DFT results

According to HSE03, SrFe₂S₄ in #87 (remark: doubtful) has a mean electron mass of 1.17 electron masses.

At the WC level, Rb₃K₃OSe₂ in #42 shows a mean electron mass of 0.27 electron masses.

According to r2SCAN, GaSbO4 in F-43m has a mean electron mass of 0.33 electron masses.

At the PBEsol level, SrAl₂HfO₆ in #146 shows a mean electron mass of 0.90 electron masses.

At the PBEsol level, SrCa₂PbSe₄ in #10 (remark: doubtful) shows a mean electron mass of 0.43 electron masses.

According to LDA, Cs₃Li₃Bi₂ in #166 has a mean electron mass of 0.15 electron masses.

At the r2SCAN level, Ca₂Ti₂SnSiO₁₀ in #5 shows a mean electron mass of 1.18 electron masses.

At the PBEsol level, SrMgZn₂HF₇ in #38 shows a mean electron mass of 0.72 electron masses.

At the vdW-DF3-opt1 level, Bi₄Te₄I₃Cl in #8 shows a mean electron mass of 0.25 electron masses.

According to r2SCAN, ZnCdSn₂P₃As in #1 has a mean electron mass of 0.06 electron masses.

At the PBEsol level, YAuO2 in R-3m shows a mean electron mass of 0.38 electron masses.

According to r²SCAN+D3(BJ), HfSe₂BrCl in #1 (remark: doubtful) has a mean electron mass of 1.31 electron masses.